Computed values

gas-phase ion-pair formation e⁻ + AlCl(NMe2) → AlCl⁻ + NMe2⁺ + e⁻
functional: B2GP-PLYP-D3(BJ)//ωB97X-D3(BJ)
remark: not checked against measurements; a ground state's spin is unsure; the ion is taken intact, though it has a lower isomer
minimum energy thermochemically required for the reaction at 0 K: 10.67 eV

the gas-phase dissociative ionization e⁻ + Ta(NtBu)(OH)2 → Ta(OH)2⁺ + NtBu + 2 e⁻
functional: PBE0-D3(BJ)//ωB97X-D3(BJ)
remark: not checked against measurements; a ground state's spin is unsure
minimum energy thermochemically required for the reaction at 0 K: 12.59 eV

gas-phase dissociative electron attachment e⁻ + Ru(acac)(CO) → Ru(CO) + acac⁻, acac: acetylacetonato
functional: r2SCAN-D4//ωB97X-D3(BJ)
remark: not checked against measurements
minimum energy thermochemically required for the reaction at 0 K: 1.18 eV

the gas-phase dissociative electron attachment e⁻ + MoFCl → MoF⁻ + Cl
functional: ωB97M-V//ωB97X-D3(BJ)
remark: not checked against measurements; a ground state's spin is unsure
minimum energy thermochemically required for the reaction at 0 K: 3.22 eV

electron-induced cleavage of a free FeBr2(CO)2 molecule into neutral FeBr2(CO), the CO⁺ fragment ion and 2 outgoing electrons
functional: ωB97M-V//ωB97X-D3(BJ)
remark: not checked against measurements
minimum energy thermochemically required for the reaction at 0 K: 14.73 eV

the gas-phase ion-pair formation e⁻ + ZnMe(OiPr) → Zn(OiPr)⁻ + CH3⁺ + e⁻
functional: B2GP-PLYP-D3(BJ)//ωB97X-D3(BJ)
remark: not checked against measurements
minimum energy thermochemically required for the reaction at 0 K: 11.25 eV

gas-phase dissociative electron attachment e⁻ + ScMe2(OH) → ScMe2 + OH⁻
functional: ωB97M-V//ωB97X-D3(BJ)
remark: not checked against measurements
minimum energy thermochemically required for the reaction at 0 K: 3.81 eV

Cl⁻ + Al(NH3)⁺ ion-pair channel of gas-phase AlCl(NH3) under electron impact
functional: ωB97M-V//ωB97X-D3(BJ)
remark: not checked against measurements
minimum energy thermochemically required for the reaction at 0 K: 6.39 eV